Calculated properties

Calculations on a complex of Nb replacing Hf and C replacing O in m-hafnium dioxide (C1-symmetric defect at the 3-fold O site, q = +3) with HSE06 at r²SCAN's lattice (remark: the structure may be metastable in r2SCAN) yield a mean separation of the defect's carbon atom from 2 neighbouring oxygen atoms of 1.471 angstrom.